Calculated properties

r2SCAN meta-GGA run on beryllium telluride (BeTe) in F-43m, (110) facet (remark: on (110), next to Be and Te) finished: activation barrier E_a for dissociative adsorption of H2(g) calculated with the r2SCAN functional = 1.131 eV, H2 dissociated-state energy with the fragments next to each other (r2SCAN meta-GGA) = 0.99 eV, E_TS(H2 dissociation, r²SCAN) = 1.13 eV